DFT results

PBE predicts that Ba<sub>2</sub>SrTi<sub>3</sub>O<sub>9</sub> (space group P3m1, No. 156) (-2% uniaxial strain along [1-100]) has a calculated minimum direct band gap of 2.525 eV.
SCAN gives Pt4S3Se5 (space group P3m1) (P3m1 order with 12% unlike pairs) (remark: doubtful: it includes the strain energy of another functional's geometry) an energy per atom referenced to the P3m1-ordered phase with 25% unlike pairs of -0.449 meV per atom.
PBE+D3(BJ) predicts that NbSe2 (space group P63/mmc) (at 3 GPa) has a relative change in volume ΔV/V<sub>0</sub> of -4.894 %.
LDA predicts that HgGeSb<sub>2</sub>Te<sub>5</sub> (space group P3m1, No. 156) has a mean atomic volume of 28.9 Å³ per atom.
LDA gives ScIn<sub>2</sub>AlO<sub>6</sub> (space group Cm, No. 8) (-1% biaxial strain in the (010) plane) a d<sub>max</sub> from Sc to its first coordination shell of 2.172 angstrom and an ε<sub>zz</sub> (z normal to the (010) plane) of 0.737 %.
r2SCAN predicts that MnTlNiO<sub>4</sub> (space group Imma, No. 74) has a largest on-site spin moment of 3.690 μ_B.
LDA predicts that ordered Al<sub>0.5</sub>In<sub>1.5</sub>O<sub>3</sub> (space group R3, No. 146) (remark: doubtful) has a harmonic mean of the directional hole effective masses of 2.371 m0.
PET-MAD-S 1.6 (machine-learned potential) predicts that Ga2TeSe (space group Pbcm) has a frequency of the highest optical mode at Γ in the computed cell of 261.1 cm^-1 and a configurational energy (Fmmm ordering taken as zero) of 0.694 meV per atom.
PBE gives a sheet of MoReS<sub>4</sub> an electron work function of 4.47 eV.
PBE predicts that HfTa<sub>3</sub>C<sub>2</sub>N<sub>2</sub> (space group P3m1, No. 156) (-0.8% uniaxial strain along [0001]) has a unit-cell parameter a of 3.093 angstrom, a unit cell dimension c of 11.27 angstrom, a density of 13.75 g/cc, a mean distance to the closest neighbouring atom of 2.263 angstrom, a shortest C–X distance (X in the first shell) of 2.228 angstrom and a d<sub>max</sub> from C to its first coordination shell of 2.302 angstrom.
PBE+D3(BJ) gives orthorhombic SiSe<sub>2</sub> (space group Ibam, No. 72) a lowest zone-center optical phonon frequency (negative if imaginary) of 55.97 cm^-1 and a one-third of the trace of the high-frequency dielectric tensor of 5.586.
PBEsol gives Ta<sub>5</sub>NbC<sub>3</sub> (space group Cm, No. 8) a D(E) averaged from about 0.2 eV below to about 0.2 eV above E<sub>F</sub> of 0.242 states/eV per atom.